Calculations on HfCu3Se2S2 [Cmm2] with AM05 yield an energy of formation of -0.5 eV/atom.